Calculations on the gas-phase dissociative ionization e⁻ + CH2NHMe → MeN=CH2 + H⁺ + 2 e⁻ (parent molecule: methylaminomethyl radical) with CCSD(T)//ωB97X-D3(BJ) (remark: not checked against measurements) yield a 0 K thermochemical limit for the reaction of 15.03 eV.